Computed values

Calculations on CH3OH adsorbed on Si-terminated tetragonal MoSi2(112) with r2SCAN+rVV10//rev-vdW-DF2 (remark: the same calculation in rev-vdW-DF2 missed its lab check) yield an adsorption energy (negative values indicate binding) of -0.83 eV and a reaction energy to form it from the gases CH4, H2O and H2 of 0.45 eV.
Calculations on the Cs–Tl pair (neutral atoms, isolated) (lowest electronic state found, relative to the separated-atom limit) with scalar-relativistic MP2 (remark: not checked against measurements) yield a pair potential V(r) at r = 1 Å of 386.9 eV and a pair potential V(r) at r = 1.1 Å of 250.5 eV.